DFT results

Sc₅Ru₂ (C2/c) by DFT-r2SCAN -> average interband ε₂ between 800 and 2500 nm 38
V2AuSn (I4/mmm) by DFT-r2SCAN -> average interband ε₂ between 800 and 2500 nm 19
Pt₂ZrAl (Pnma) by DFT-r2SCAN -> average interband ε₂ between 800 and 2500 nm 30
HfPd₅Ag₂ (I4/mmm) by DFT-r2SCAN -> average interband ε₂ between 800 and 2500 nm 41
Sr₂Mg₃In₄Al (P4̄m2) by DFT-r2SCAN -> average interband ε₂ between 800 and 2500 nm 24
Ca₃InGa₂ (P4/mmm) by DFT-r2SCAN -> average interband ε₂ between 800 and 2500 nm 15
SrPuGe (P4/nmm) by DFT-r2SCAN -> average interband ε₂ between 800 and 2500 nm 15
Ni₂Rh₂AsP (P4mm) by DFT-r2SCAN -> average interband ε₂ between 800 and 2500 nm 23
MnRu₃Ga₂ (Cmmm) by DFT-r2SCAN -> average interband ε₂ between 800 and 2500 nm 47
SrMgInGe₂ (I4̄m2) by DFT-r2SCAN -> average interband ε₂ between 800 and 2500 nm 16
triclinic RhBi₂ by r2SCAN+rVV10 -> average interband ε₂ between 800 and 2500 nm 37
V₅Si₃N (P6₃/mcm) by DFT-r2SCAN -> average interband ε₂ between 800 and 2500 nm 46